Formula  System  Method  Remark  Result
bare (110)-oriented molybdenum surface  ordered monolayer of the amine C10H6F17N (R-NH2 → RNH2*, R = 1H,1H,2H,2H-perfluorodecyl), 2.86 molecules per nm², 1 per cell  r2SCAN+rVV10 on rev-vdW-DF2 geometries  this kind of calculation missed its lab check; such changes were mostly too negative  change in work function on coating -1.26 eV
bare Cu(111)  ordered monolayer of the sulfonic acid C4H10O3S (R-SO3H → RSO3* + ½ H2, R = butyl), 4.55 molecules per nm², 1 per cell  r2SCAN+rVV10 on rev-vdW-DF2 geometries  this kind of calculation missed its lab check; such changes were mostly too negative  change in work function on coating -0.18 eV
bare Cu2O(111)  ordered monolayer of the sulfonic acid C18H38O3S (R-SO3H → RSO3* + H*, R = octadecyl, H* on a surface anion), 3.23 molecules per nm², 1 per cell  rev-vdW-DF2  this kind of calculation missed its lab check; such changes were mostly too negative; a non-stoichiometric surface may be more stable; includes a rearrangement of the surface  change in work function on coating (the step in the vacuum level, with no band bending) -0.88 eV
bare monoclinic HfO2(-111)  ordered monolayer of the alcohol C12H26O (R-OH → RO* + H*, R = dodecyl, H* on a surface anion), 2.29 molecules per nm², 1 per cell  r2SCAN+rVV10 on rev-vdW-DF2 geometries  this kind of calculation missed its lab check; such changes were mostly too negative  change in work function on coating (the step in the vacuum level, with no band bending) -0.60 eV